Computed values

## cubic Ca<sub>6</sub>O<sub>8</sub>Sn in Fm-3m, P = 3 GPa
LDA results
atomic volume: 13.5 Å^3/atom

## Y2TeS in R-3m
PBEsol results
remark: doubtful
ħω_p,c: 1.356 eV
ρ<sub>0</sub> × λ (∥ c): 92.57 10⁻¹⁶ Ω m²